DFT results

Pb2BiTaO6 (Pmm2) by SCAN+rVV10 → calculated band gap 1.53 eV
tetragonal Tl₂Li₂SeTe (P4mm) by HSE06 → calculated band gap 1.27 eV